First-principles data

Q: What does PET-OMAD-S (machine-learned potential) give for monoclinic ZrSi₂O₆ (No. 5) (+2% uniaxial deformation along [100])?
A: The energy relative to the unstrained structure is 1.232 meV/atom and the uniaxial stress (tension positive) is 1.433 GPa.

Task: estimate the r2SCAN+rVV10 result for WSnS3Se (P3m1) (-1% biaxial strain in the (0001) plane).
Answer: mean density of states in a window of roughly ±0.2 eV centred on E_F 0.252 states/eV per atom

Task: estimate the vdW-DF-cx result for Cr2NbN3 (Immm).
Answer: volume 9.4 A^3/atom

Task: estimate the GGA-PBE result for rhombohedral ordered Sn₀.₃₇₅Ge₀.₀₆₂₅Si₀.₅₆₂₅ (No. 160) (-0.5% uniaxial deformation along [112̄0]).
Answer: volume 26.0 A^3/atom